Computed values

Task: estimate the HSE06 result for Al substituting for Ni in NiBiTe in Pmn21 (1 in 8).
Answer: N(E) within ~0.4 eV of E_F 0.373 states/eV per atom

Q: What does r2SCAN give for neutral H in an interstitial position in Ir7Zr in Fm-3m (32 atoms per supercell)?
A: The N(E) within ~0.4 eV of E_F is 0.666 states/eV per atom.